Formula & Space group & Method & V/N [Å^3/atom] \\
\hline
triclinic MgRu$_{30}$Zn$_4$Si & P$\bar{1}$ & DFT-r2SCAN & 14 \\
CaHg2Te & P4/mmm & r2SCAN+rVV10 & 32 \\